Simulation summary

Task: estimate the r²SCAN+rVV10 result for orthorhombic antipolar ZrO2 (space group No. 61, Pbca) containing potassium on 6.25% of its cation sites and charge-balancing oxygen vacancies on 4.69% of its O sites (zero pressure, one Zr30K2O61 SQS) (remark: not checked against measurements; a more distorted form of the stress-free polar phase is lower).
Answer: energy difference from the polar Pca2_1 phase, E − E(Pca2_1) -23.2 meV per formula unit

Task: estimate the LAK on r²SCAN geometries result for GaAs (F-43m) with Sb on 1.56% of the As sites (3.4×10²⁰ cm⁻³) (periodic array of neutral dopants, at the undoped r2SCAN lattice, no spin-orbit coupling) (remark: not checked against measurements).
Answer: doping-induced valence band edge shift (aligned at the host cores) 0.026 eV, valence-band-edge spectral weight after doping 98 %, fraction of the valence band edge state on antimony 3.7 %, EC(doped) − EC(undoped) with the host cores aligned 0.015 eV, Bloch spectral weight of the CB edge 97 % and CBM weight on Sb 0.3 %